Calculated properties

r²SCAN gives Cd5Se2Te3 (No. 160) a ρ of 5.617 g cm⁻³, a mean NN distance of 2.739 Å, a cell parameter a of 4.520 Å, a c lattice constant of 55.29 Å and a mean distance d_avg of the 4 nearest atoms from the Cd site of 2.769 Å.